crystal  system  theory  remark  net spin moment of the cell [μB]  largest spin moment on one atom [μB]
chalcopyrite AgAlTe2  Y_Ag, site fraction 1/10  PBEsol  doubtful  1.282  0.320